SiC [#216], nitrogen on a carbon site at an antiphase domain boundary lying on (110), after sliding sideways from the ideal structure, charge +1 | HSE06 on r2SCAN geometries (remark: not checked against measurements; the reference site may not be converged) | segregation energy at the site closest to the fault plane (negative = bound): 0.736 eV | E_seg at the most stable site near the fault, negative for binding: -0.059 eV
gaseous GeH2(PH3), name: dihydrido(phosphine)germanium | ωB97M-V//ωB97X-D3(BJ) (remark: not checked against measurements) | VIE: 8.28 eV | adiabatic ionization potential: 7.62 eV | EA_ad (anion is a loosely bound fragment complex): 0.41 eV | VDE (anion optimizes to a loose complex of fragments): 1.10 eV
H_fcc/Ru(0001) at θ_H = 1, surface Ru atom (bonded to 3 H and 9 Ru, and to Cl of the adsorbate; 0.1 Å above the adsorbate-free surface's top heavy atom) beside reacted Cl2 (split into 2 × Cl (on Ru)), coverage 0.99 per nm² | RPBE ΔSCF on r2SCAN+rVV10 geometries (remark: other products may be lower) | E_B(Ru 3d5/2) (E_F = 0, calibrated to one experimental line): 280.00 eV | Ru 3d5/2 chemical shift referenced to the substrate's own Ru 3d5/2 line: 0.01 eV
O interstitial in an amorphous In-Ga mixed oxide (In:Ga = 1:5 by moles of metal), at a site where it rests at charge 0 as a peroxide ion, with O bonded to Ga at 2.00 Å, Ga at 2.02 Å, and O bonded to Ga at 1.86 Å, In at 2.52 Å, Fermi level at the conduction band minimum, against ½O2 | DD-PBE0 (remark: a learned potential made the glass; not checked against measurements, and a related check on crystals missed; one site in one model) | energy of formation for charge state 0: 0.93 eV | energy of formation for charge state -2: -2.43 eV
amorphous TiO2 with 4.1 OH nm⁻² after the reaction O-H* + MoCl5 → O-MoCl4* + HCl, reaction MoCl4* + H2 → MoHCl3* + HCl, 1.46 nm² cell | optB88-vdW//r2SCAN+rVV10 (remark: not checked against measurements; one patch of a glass that a learned potential made) | E_a from the adsorbed state: 1.27 eV | energy of the transition state with respect to the separated reactants: 1.15 eV | adsorbed-product state energy with respect to the isolated reactants: 1.05 eV | reaction energy between isolated reactants and isolated products: 1.63 eV | ΔE_rxn (separated reactants → separated products, surface annealed): 1.11 eV | by-product desorption energy: 0.58 eV
rock-salt MgO supercell with 1 of its 16 Mg atoms replaced by Be, (111) film clamped to the lattice of TiN, space group Cm, pseudocubic axes a ≤ b ≤ c | LDA (remark: not checked against measurements) | a: 4.161 Å | b lattice parameter: 4.162 Å | lattice parameter c: 4.162 Å | volume per formula unit: 18.02 Å^3 | max. cell-angle deviation from 90°: 0.5 deg
aqueous cleavage of the Si-C bond of Si(OH)3-CH2OH (a cluster model of a low-k film, as made or after a plasma) by acid hydrolysis with H3O⁺, 3 further explicit waters, etchant at 1 mol/L, dissociative path | B3LYP-D4/C-PCM (remark: this method missed its lab check; probably too high, as the hydronium must stay beside the bond) | G(top) − G(bottom) at 25 °C for the two points that set the ωB97M-V barrier: 184.4 kJ mol⁻¹
B2 PdAl [#221], r2SCAN structure | LAK + Boltzmann transport with a constant mean free path (remark: the same calculation in r2SCAN missed its lab check) | effective carrier density derived from the magnitude of the averaged Hall coefficient at 295 K: 9.28 ×10²² cm⁻³ | Hall mobility μ_H at 295 K per nanometer of mean free path: 0.828 cm² V⁻¹ s⁻¹
SiH(CH3)2* dissociation into SiHCH3* and CH3* on Cu(111) | r2SCAN+rVV10//rev-vdW-DF2 (remark: the same calculation in rev-vdW-DF2 missed its lab check) | energy barrier for the surface reaction from the adsorbed initial state: 1.19 eV
second intermediate in the aqueous cleavage of the B-O bond of BF2-OSi(OH)3 (a cluster model of borosilicate glass) by acid hydrolysis with H3O⁺, 3 further explicit waters, etchant at 1 mol/L, associative path; at this point: adduct | B3LYP-D4/C-PCM | interatomic distance r(B-O) for the bond to the departing group: 1.526 Å
gas-phase reaction GaCl2(NEt2) → GaCl2 + NEt2 | a collision-limit estimate on PBE0-D3(BJ) (remark: not checked against measurements) | upper bound on log10(k∞/s⁻¹) at 200 °C: -12.3 | upper bound on log10(k∞/s⁻¹) at 300 °C: -6.7 | upper bound on log10(k∞/s⁻¹) at 400 °C: -2.8
substitutional Br on one Si site 5.6 Å below the Si-terminated ZrSi2(021) surface, axes c < a < b | RPBE on rescaled rev-vdW-DF2 geometries (remark: the same calculation in rev-vdW-DF2 missed its lab check on pure metals) | ΔE for host + HBr(g) → host with Br replacing one Si + ½ H2(g) + Si(s): 2.94 eV
Ga,Sc-codoped polar orthorhombic (Pca2_1) Hf0.5Zr0.5O2 with Ga on 6.25% and Sc on 6.25% of the cation sites and compensating vacancies on 3.12% of the O sites, stress-free, one quasi-random Hf14Zr14Ga2Sc2O62 cell, uniform polarization reversal through the tetragonal structure | r2SCAN+rVV10 (remark: a more distorted form of the stress-free polar phase is lower; includes an atom's hop to another site) | mean anion displacement relative to the cations: 0.481 Å | path-averaged effective charge of an anion: -1.97 e
Mo [#229], brittle cleavage on a (110) plane containing an interstitial hydrogen layer, 3.56 H per nm² or 1 per 4 primitive cells of the plane, neutral cell, cut between atomic planes 2.23 Å apart, with H on the relaxed surface after cleaving | r2SCAN | E_vac − E_F (of the face with H): 4.55 eV
amorphous In-Ga oxide (In:Ga = 1:2), H on metal at interstitial H (charge -1) | r2SCAN (remark: such values missed their lab check, which had only other elements; a learned potential made the glass; some sites include a lasting rearrangement of the glass; most sites probably have a lower form) | magnitude of the ²H NQCC C_Q, 8-site average: 0.076 MHz | ²H nuclear quadrupole coupling constant C_Q (absolute value, minimum over 8 sites): 0.055 MHz | largest absolute ²H quadrupole coupling constant C_Q among 8 sites: 0.089 MHz | ²H C_Q magnitude std. dev. (1σ, 8 sites): 0.011 MHz
α-cristobalite SiO2(101) with 4.9 single silanols per nm², N atom (in C8H12HfNO2; bonded to 2 C and Hf) of the adsorbed product of the step O-Hf(C5H5)(NMe2)2* + HCOOH → O-Hf(C5H5)(NMe2)(O2CH)* + HNMe2 (earlier: HfCp(NMe2)3 binds at O-H and loses NMe2 as HNMe2), coverage 0.61 per nm² | HSE06 ΔSCF on r2SCAN+rVV10 geometries (remark: not checked against measurements; the product may have lower forms) | ΔBE(N 1s) vs. N bonded to 2 C and 1 Hf in HfCp(NMe2)3(g): 0.21 eV
amorphous HfO2 surface with an OH density of 6.7 nm⁻², reaction O-H* + Hf(NMe2)4 → O-Hf(NMe2)3* + HNMe2 (Hf(NMe2)4 = tetrakis(dimethylamido)hafnium) at a full inhibitor layer of ethanethiol (bound by EtSH + OH* → C2H5S* + H2O; 3.3 per nm²), less one molecule per cell,, 1.19 nm² cell, gas at 10 Pa | transition-state theory on r2SCAN+rVV10 (remark: not checked against measurements; an unconfirmed saddle; one patch of a glass that a learned potential made; with estimated vibrations) | log10 A (s⁻¹), reaction from the adsorbed state, 250 °C: 9.9 | log10 of the forward rate constant from the adsorbed state (s⁻¹) at 250 °C: 10.5 | common logarithm of the rate coefficient for the reverse process (per second) at 250 °C: 11.1 | log10 of the reaction probability per surface collision at 250 °C: 0.0
unsupported (111) nanosheet comprising 2 cationic layers of orthorhombic Pca21-ZrO2, polar axis c, with 1 × (F⁻ added on the positive face and O replaced by F on the negative face) per 46 Å² cell | r2SCAN+rVV10 (remark: not checked against measurements) | mean Bader charge of the cations in cation layer 1 from the face the polarization points toward: 2.67 e | mean Bader charge of the cations in cation layer 2 from the face the polarization points toward: 2.66 e
B-Ta2O5 [#15], Pb dopant on a Ta site | r2SCAN | nearest-neighbour distance d_NN of Pb (neighbour: O), charge +1: 2.02 Å | distance of the Pb atom from the lattice site, charge +1: 0.31 Å | nearest-neighbour distance d_NN of Pb (neighbour: O), charge 0: 2.08 Å | distance of the Pb atom from the lattice site, charge 0: 0.08 Å | nearest-neighbour distance d_NN of Pb (neighbour: O), charge -1: 2.05 Å | distance of the Pb atom from the lattice site, charge -1: 0.02 Å
HfO2 (Pca2₁) doped with Ce at 25% of the cation sublattice, stress-free, one quasi-random Hf24Ce8O64 cell | LDA | lattice constant a: 5.243 Å | unit-cell parameter b: 5.097 Å | lattice constant c: 5.118 Å
bare, unpassivated (110) NiAl, I atom (bonded to 2 Ni and Al of the surface) of reacted HI (split into I (on Al and Ni) and H (on Ni)), coverage 1.08 per nm² | RPBE ΔSCF on r2SCAN+rVV10 geometries (remark: its lab check passed, but had no case like this; other products may be lower) | E_B(I 3d5/2) (E_F = 0, calibrated to one experimental line): 619.90 eV
wurtzite Al0.67Sc0.33N with 16.7% La on the cation sublattice, (0001) film at -2% biaxial strain, one quasi-random Al24Sc16La8N48 cell | r2SCAN (remark: the same calculation in r2SCAN+rVV10 missed its lab check) | k_t²: 7.1 %
Zr4Al3 [#191], Zr self-interstitial | r2SCAN (remark: this method missed its lab check on diffusion in compounds; its lowest form is Zr on Al's site plus Al interstitial; a lower path may exist) | basal-plane migration energy: 0.38 eV | activation enthalpy of diffusion perpendicular to c, ΔH_f + ΔH_m, at stoichiometry and 300 °C: 5.35 eV | basal-plane migration barrier relative to the lowest metastable state on the path: 0.16 eV | migration barrier along c: 0.84 eV | activation energy for diffusion along c (formation + migration), stoichiometric crystal at 300 °C: 5.81 eV | activation energy for c-axis migration, measured from the lowest-lying metastable configuration on the path: 0.65 eV
vapor-phase ligand metathesis of SiHCl3 with AlI3 giving SiHCl2I and AlClI2 | ωB97X-D3(BJ) | reaction entropy change ΔS at 298 K and a pressure of 1 bar: 22.0 J/(mol K) | zero-point energy correction to the reaction enthalpy: -0.7 kJ mol⁻¹